Calculated properties

crystal	symmetry	system	method	remark	result
aqueous-phase rupture of the Ge–Si linkage in Ge(SiH3)2(OH)-SiH3, a cluster mimicking SiGe, by OH⁻ in the presence of N(CH3)4⁺	-	3 further explicit waters, etchant at 1 mol/L, its parts already together, associative path	ωB97M-V/SMD//B3LYP-D4	this method missed its lab check; no saddle was found, so a constrained structure stands in for it	Gibbs energy of the second transition state relative to the separated reactants (Ge-Si breaks, 25 °C) 80.9 kJ/mol
SiC	P63mc, no. 186	one O atom replacing one Si atom at the (5,3)-type triple Shockley SF on (0001), 4H polytype, Zhdanov numbers counted towards the Si face, charge 0, relative to its hexagonal site in the bulk	HSE06 on r²SCAN geometries (VASP)	not checked against measurements	site energy (0.9 Å from the fault's middle towards the anion face, in cubic stacking) 0.000 eV; site energy (1.6 Å from the fault's middle towards the cation face, in hexagonal stacking) -0.007 eV
bixbyite In2O3	-	F(i), charge -1, C3 symmetry, local vibrational mode: the 2nd highest of 2, mostly of atoms other than the defect's F, 2-fold degenerate, in a phonon gap	r2SCAN meta-GGA	less sure, as it changed much in a smaller cell; may lie within the host's longitudinal optical band	share of the mode's kinetic energy (on the defect's F) 0.08; share of the mode's kinetic energy (on an O 2.45 Å from the defect's F, the highest in share of 3 such) 0.05; share of the mode's kinetic energy (on an O 2.45 Å from the defect's F, the 2nd highest in share of 3 such) 0.05; share of the mode's kinetic energy (on an O 2.45 Å from the defect's F, the 3rd highest in share of 3 such) 0.05; share of the mode's kinetic energy (on an In 2.23 Å from the defect's F, the highest in share of 3 such) 0.03; share of the mode's kinetic energy (on an In 2.23 Å from the defect's F, the 2nd highest in share of 3 such) 0.03
Ge(100)-(2×1) surface with every surface dimer terminated by one Br per atom	-	etch step (*Ge)2(*GeBr)GeBr + Cl(g) → (*Ge)2GeBrCl + *GeBr• (Cl• breaking the Ge-Ge dimer bond), 1.28 nm² cell	HSE06-D3(BJ)//r²SCAN+rVV10 with a ωB97M-V cluster correction	not checked against measurements; without the halogen atom's spin-orbit coupling	adsorption energy before reaction (negative if bound) -0.25 eV; reaction energy (from the separated reactants to the product) -1.34 eV
diamond cubic Si	Fd-3m, no. 227	Pt(Si)–Ge(Si) complex, net spin 0 μB at charge +2 and 1 μB at charge +1	HISS	the pair isn't bound at some charges; such values missed their lab check	relaxation energy (charge +2, from the geometry of charge +1) 0.16 eV; Huang Rhys factor (charge +2, from the geometry of charge +1) 10; effective phonon energy (charge +2, along the +2/+1 configuration coordinate) 16 meV; relaxation energy (charge +1, from the geometry of charge +2) 0.16 eV; Huang Rhys factor (charge +1, from the geometry of charge +2) 10; effective phonon energy (charge +1, along the +2/+1 configuration coordinate) 16 meV
NiAl	Pm-3m, no. 221	vanadium atom occupying a Ni lattice site, rich limits set by the pure elements or spontaneous vacancies, ignoring other compounds	RPBE on r²SCAN geometries	not checked against measurements	solution energy (Ni-rich, V from bulk V) 1.58 eV; solution energy (Al-rich, V from bulk V) 0.54 eV
a-SiO_x with x = 1.5 (simulation cell: Si44O66)	-	reaction Si-Si + H2 → Si-H + H-Si of one molecule with one Si-Si bond, at the bond with the lowest transition state found	r²SCAN on r²SCAN+rVV10 geometries	barely checked against measurements; the glass is a bond-switching model; probably about 0.2 eV too low, to judge by coupled cluster on molecules	activation barrier (from the molecule's lowest state beside the bond) 1.43 eV
Ir(111), with a quarter layer of O in fcc hollows (2×2)	-	Cl atom (bonded to Nb, and to Ir of the surface; one of 2 alike) of intact adsorbed NbCl5, coverage 0.98 per nm²	r²SCAN ΔSCF on r²SCAN+rVV10 geometries	not checked against measurements; partly dissociated, with a bond stretched by over 18%; at best metastable, as a reacted form is lower; a bond of the surface opens	core-level Cl 2p3/2 binding-energy shift (relative to Cl bonded to Nb in gaseous NbCl5, a mean over 5 such atoms, after adding the adsorbate-free surface's work function) -2.38 eV; initial-state part of the Cl 2p3/2 shift (relative to Cl bonded to Nb in gaseous NbCl5, a mean over 5 such atoms, after adding the adsorbate-free surface's work function) -0.13 eV; final-state (screening) part of the Cl 2p3/2 shift (relative to Cl bonded to Nb in gaseous NbCl5, a mean over 5 such atoms, after adding the adsorbate-free surface's work function) -2.25 eV
shorted thin-film capacitor of wurtzite-structured Al0.67Sc0.33N(0001) with Ti-terminated TiN(111) as top and bottom electrodes	-	8 cation planes thick, ordered alloy with zigzag chains of the rarer cation, rock-salt TiN strained to fit the film, abrupt single-domain model, polarized from bottom to top, with one added H atom in the bottom electrode, one per 55 Å², neutral cell, planes counted from the interface that the polarization points away from	r²SCAN+rVV10	not checked against measurements; the electrode is strained by up to 5.6%	defect-induced band shift relative to the Fermi level in cation plane 1 -0.02 eV; defect-induced band shift relative to the Fermi level in cation plane 2 0.00 eV; defect-induced band shift relative to the Fermi level in cation plane 3 0.00 eV; defect-induced band shift relative to the Fermi level in cation plane 4 0.00 eV; defect-induced band shift relative to the Fermi level in cation plane 5 0.00 eV; defect-induced band shift relative to the Fermi level in cation plane 6 0.00 eV
monoclinic (P21/c) HfO2 with Gd on 6.25% of the cation sites and compensating vacancies on 1.56% of the O sites	-	clamped to the polar phase's (111) plane at -2% biaxial strain, in its own lowest orientation, one quasi-random Hf30Gd2O63 cell	DFT (PBEsol)	not checked against measurements; the monoclinic phase is strongly distorted	energy relative to the polar Pca21 film -4.2 meV per formula unit
amorphous In-Ga oxide (In:Ga = 2:1)	-	O atom (bonded to 1 In and 2 Ga; 3.89 Å from the defect) at an O vacancy holding one H (charge -1; as H on metal; the missing O was bonded to 4 In; nearest metals In at 2.1 Å, In at 2.2 Å, In at 2.3 Å, In at 2.4 Å and Ga at 2.7 Å)	r2SCAN meta-GGA	such values missed their lab check; a learned potential made the glass; it may ionize in a larger cell; metals trap two of the electrons, and in HSE06 such forms are almost never as stable as charge +1	quadrupole coupling C_Q of ¹⁷O 4.44 MHz; field-gradient asymmetry η 0.34
ZrN	Fm-3m	randomly placed Ta atoms on Zr sites, 12.0 per 100 lattice sites, or 24% of the Zr sites	DFT (PBEsol)	-	density 9.20 g/cm³; volume change from the perfect crystal with as many sites (uncertain by 0.5 points or more) -3.1 %
atomic Cl adsorbed on Si-terminated tetragonal MoSi2(112) precovered with 1.8 C6H6 per nm²	-	1.65 nm² cell	optB88-vdW//rev-vdW-DF2	the same calculation in rev-vdW-DF2 missed its lab check on clean surfaces; an adsorbed state may be short-lived	adsorption energy (negative if bound) -3.70 eV
Ti3SiC2	P63/mmc, no. 194	Hf diffusion via vacancies, on Si's site, paired with a vacancy of Si	PBEsol on r²SCAN geometries	the same calculation in r2SCAN missed its lab check	activation energy of diffusion at a fixed vacancy concentration 1.05 eV
the reaction Ta(CH3)(NH)Cl2* → Ta(CH3)Cl2* + NH* on N-terminated ε-TaN(10-11)	-	-	RPBE//rev-vdW-DF2	the saddle has no imaginary mode on a rigid slab; the barrier may be far too high, as the path may not begin at the reactant's lowest pose	activation barrier from the adsorbed reactant 0.98 eV
InAlP2	P-4m2, no. 115	Mn(Al)	DD-RSH-CAM	this method missed its lab check on levels	zero phonon line (electron capture at charge 0) 2.11 eV; relaxation energy (electron capture at charge 0) 0.13 eV; mean phonon energy (electron capture at charge 0) 34 meV; lower bound on the Huang Rhys factor (electron capture at charge 0) 3.8; classical barrier to nonradiative capture (electron capture at charge 0) 7.43 eV; emission peak if radiative (electron capture at charge 0) 1.98 eV
wurtzite GaN	P63mc, no. 186	Hg(Ga), charge +1, spin 1, about Cs symmetry, nucleus: Hg with 4 N at 2.12 to 2.29 Å, part of the defect, 2.28 Å from the atom with the most spin	HSE06 hybrid DFT	the isotropic part lacks core polarization	principal ¹⁹⁹Hg hyperfine value (smallest in size) -1524 MHz; principal ¹⁹⁹Hg hyperfine value (middle in size) -1540 MHz; principal ¹⁹⁹Hg hyperfine value (largest in size) -1652 MHz
adsorbate-free Ta(110) surface	-	ordered monolayer of the thiol C6H5F9S (R-SH → RS* + ½ H2, R = 1H,1H,2H,2H-perfluorohexyl)	r²SCAN+rVV10 on rev-vdW-DF2 geometries	this kind of calculation missed its lab check	packing density with the lowest energy per molecule (out of 2.61, 3.26 and 3.72) 3.26 molecules/nm²
near-interfacial O_i defect in an a-HfO2/a-In2O3 stack	-	6.8 Å into the amorphous In2O3 from interface 1, bonded to 1 In + 2 O at charge +2, bonded to 4 In at charge -2	HSE06 hybrid DFT	one site in one model; its depth differs with its charge	net spin moment (charge state +2) 0.00 μB; length of the O atom's shortest bond, to O (charge state +2) 1.394 Å; intrinsic atomic orbital (IAO) charge of the O atom (charge state +2) 0.01 e
non-crystalline In-Zn oxide of metal composition In:Zn = 5:1	-	O atom (bonded to 3 In and 1 Zn; 3.35 Å from the defect) at an O vacancy (charge +2; the missing O was bonded to 4 In; nearest metals In at 2.1 Å, In at 2.4 Å, In at 2.6 Å, In at 3.1 Å and In at 3.1 Å)	HSE06 on r²SCAN geometries	such values missed their lab check; a learned potential made the glass	quadrupole coupling C_Q of ¹⁷O -2.07 MHz
monoclinic HfO2	P21/c, no. 14	F(O)–Ba(Hf) complex, on the O site with 3 Hf neighbours at a mean 2.08 Å, net spin 1 μB at charge +2 and 0 μB at charge +1	DD-r²SCAN	such values missed their lab check	effective phonon energy (charge +2, along the +2/+1 configuration coordinate) 25 meV; relaxation energy (charge +1, from the geometry of charge +2) 1.55 eV; Huang Rhys factor (charge +1, from the geometry of charge +2) 48; effective phonon energy (charge +1, along the +2/+1 configuration coordinate) 29 meV; emission width at 0 K (electron capture at charge +2) 0.58 eV
reaction Rh(MeCp)(chd)* → Rh(chd)* + (MeCp)* on Rh(211) precovered with 7.3 CO per nm²	-	1.78 nm² cell, chd: 1,3-cyclohexadiene	harmonic transition-state theory on rev-vdW-DF2	this method missed its lab check on clean surfaces' barriers; may be too fast, as any rise to the separated fragments isn't counted	log10 of the forward rate constant in s⁻¹ (200 °C) 5.9; log10 of the forward rate constant in s⁻¹ (300 °C) 7.0; log10 of the forward rate constant in s⁻¹ (400 °C) 7.8; log10 of the reaction probability per collision from the gas (300 °C, if the layer doesn't block it) 0.0
cleavage of the Si–N bond in the silicon nitride model cluster Si(NH2)(OH)2-NHSiH3 by aqueous OH⁻ in the presence of N(CH3)4⁺	-	3 further explicit waters, etchant at 1 mol/L, its parts already together, associative path	PBE0-D3(BJ)/SMD//B3LYP-D4	this method missed its lab check; probably overstates the barrier, as another protonated group would leave first; ωB97M-V's Si-N barriers are far below those from measured etch rates	Gibbs energy barrier at 25 °C (largest rise from the reactants or any minimum reached first) 59.5 kJ/mol; log10 of the Eyring rate per bond in s⁻¹ (25 °C, 1 mol/L of preassociated etchant) 2.4
the reactant complex of the gas-phase ligand exchange TaH3(CH3O)2 + AlH3 → TaH4(CH3O) + AlH2(CH3O)	-	singlet	ωB97X-D3(BJ)	-	entropy at 298 K and 1 bar relative to the separated reactants -165.8 J/(mol K); Ta-Al distance (additional bond between the two reactants) 2.80 Å; Ta-Al Mayer bond order (additional bond between the two reactants) 0.45; H-Al distance (additional bond between the two reactants) 1.69 Å; H-Al Mayer bond order (additional bond between the two reactants) 0.48; total Hirshfeld charge on the first reactant's atoms 0.13 e
the aqueous cleavage of the Si-Si bond of SiF3-SiH2F (a cluster model of silicon) by water	-	3 further explicit waters, in pure water, associative path	DLPNO-CCSD(T)/CBS//B3LYP-D4 plus ωB97M-V/SMD solvation	this method missed its lab check	Gibbs energy barrier at 25 °C (largest rise from the reactants or any minimum reached first) 96.8 kJ/mol; log10 of the Eyring rate per bond in s⁻¹ (25 °C, in pure water) -4.2
grain boundary diffusion of Re in bcc Mo along the Σ3(111)[1-10] symmetric tilt boundary	-	-	RPBE	the same calculation in r2SCAN missed its lab check	energy of the substitutional Re above the most stable state of Re there 0.00 eV; energy of the pair of substitutional Re and a vacancy on Mo sites above the most stable state of Re there 0.87 eV; energy of the Re interstitial or interstitialcy above the most stable state of Re there 1.02 eV
non-crystalline Ga-Zn oxide of metal composition Ga:Zn = 1:1	-	O atom (bonded to 2 Ga and 1 Zn; 2.99 Å from the defect) at an O vacancy with one H 2.2 Å away (charge -1; as H on metal; the missing O was bonded to 1 Ga and 3 Zn; the metals nearest to the vacant site are Ga at 1.5 Å, Zn at 1.7 Å, Zn at 1.8 Å, Zn at 2.0 Å and Ga at 3.3 Å)	HSE06 on r²SCAN geometries	such values missed their lab check; a learned potential made the glass; metals trap two of the electrons	quadrupole coupling C_Q of ¹⁷O 4.36 MHz
chlorinated α-Al2O3(0001) surface with 5.1 terminal Cl/nm² and 5.1 bridging OH/nm²	-	etch step *AlCl + HCl(g) → *AlCl-Cl + H (on 1 O) (HCl splitting its H-Cl bond), 1.37 nm² cell	transition-state theory on HSE06-D3(BJ)//r²SCAN+rVV10	not checked against measurements; a lower path may exist	log10 of the rate of crossing the barrier in s⁻¹ (from the gas at 1 Torr, per free site, 25 °C) -7.0; log10 of the rate of crossing the barrier in s⁻¹ (from the gas at 1 Torr, per free site, 250 °C) -3.1; log10 of the rate of crossing the barrier in s⁻¹ (from the gas at 1 Torr, per free site, 600 °C) -1.0; log10 of the rate constant of crossing the barrier in s⁻¹ (from the adsorbed state, 25 °C) 0.1; log10 of the rate constant of crossing the barrier in s⁻¹ (from the adsorbed state, 250 °C) 5.1
regular O atom (as a self-trapping site) near the interface of amorphous HfO2 on amorphous InGaZn4O7	-	3.7 Å into the amorphous HfO2 from interface 1, at a site bonded to 2 Hf	HSE06 hybrid DFT	one site in one model; a metastable level; this method missed its lab check	transition level above valence band of amorphous HfO2 (+1/0) 0.91 eV; transition level below conduction band of amorphous HfO2 (+1/0) 4.64 eV
the gas-phase protolysis RhF6 + HCOOH → Rh(HCOO)F5 + HF	-	-	PW6B95-D3(BJ)//ωB97X-D3(BJ)	the same calculation in ωB97M-V missed its lab check on activation energies	transition-state enthalpy at 298 K (relative to the separated reactants, quartet path, step 1 of 3) 86.3 kJ/mol
Sn substituted at the Ta position in non-crystalline Ta39Al14N47	-	mean over sites	RPBE on r²SCAN geometries	not checked against measurements; a learned potential made the glass	substitution energy (against bulk Sn and bulk Ta) 2.85 eV
β-Si3N4(0001) bearing 6.0 NH2 groups and 6.0 NH groups per nm²	-	reaction N-H* + NiCp2 → N-Ni(C5H5)* + CpH (first ligand exchange), 1.50 nm² cell	RPBE//r²SCAN+rVV10	not checked against measurements; a second program differs on some of this step's energies	reaction energy (from the separated reactants to the separated products) 1.02 eV; reaction energy (from the separated reactants to the adsorbed products, before desorption) 1.29 eV; desorption energy of the gaseous product -0.27 eV